Computed values

Calculations on the (111) sulvanite-type Cu3TaTe4 surface (Ta-terminated, with Te beneath, from the bulk band edges) with DFT-HSE06 yield a VBM depth below vacuum of 4.18 eV.

With r2SCAN+rVV10, we obtain for the (210) antiperovskite AuK3O surface (K2O-terminated, with KAu beneath, from the bulk band edges) a VBM depth below vacuum of 2.61 eV.

Calculations on the (100) surface of Ba2Sn3O8 (space group C2/m) (ending in Ba over O, from the bulk band edges) with DFT-HSE06 yield a VBM depth below vacuum of 3.93 eV.

With DFT-r2SCAN, we obtain for the (10-12) CuLaP2Zn surface (space group P3m1, no. 156) (P-terminated, with LaCu beneath, from the bulk band edges) a VBM depth below vacuum of 3.70 eV.

Calculations on the (001) B24CMg2 surface (space group P-4n2, no. 118) (Mg-terminated, with 2 B beneath, from the bulk band edges) with DFT-r2SCAN yield a VBM depth below vacuum of 5.32 eV.

With DFT-HSE06, we obtain for the (100) surface of YCu7O12 (space group Im-3) (ending in YCu3O4 over 2 O, from the bulk band edges) a VBM depth below vacuum of 6.52 eV.

Calculations on the (001) Hf2NiRuSb2 surface (space group I-42d, no. 122) (Hf2Sb2-terminated, with NiRu beneath, from the bulk band edges) with DFT-r2SCAN yield a VBM depth below vacuum of 3.81 eV.

With DFT-HSE06, we obtain for the (001) Cs2O4W surface (space group Pnma, no. 62) (Cs-terminated, with 2 O beneath, from the bulk band edges) a VBM depth below vacuum of 6.46 eV.

Calculations on the (100) C6H6Cl2FeN2S2 surface (space group C2/c, no. 15) (H-terminated, with C beneath, from the bulk band edges) with DFT-HSE06 yield a VBM depth below vacuum of 4.15 eV.

Calculations on the (100) pyrite P2Pt surface (P-terminated, with Pt beneath, from the bulk band edges) with DFT-r2SCAN yield a VBM depth below vacuum of 5.79 eV.

Calculations on the (100) surface of SmSF (space group P4/nmm) (ending in half a plane of SmSF over SmSF, from the bulk band edges) with DFT-HSE06 (remark: 4f levels left out) yield a VBM depth below vacuum of 6.04 eV.

Calculations on the (21-30) C2PtRb2 surface (space group P-3m1, no. 164) (Rb-terminated, with PtC2 beneath, from the bulk band edges) with DFT-HSE06 yield a VBM depth below vacuum of 3.05 eV.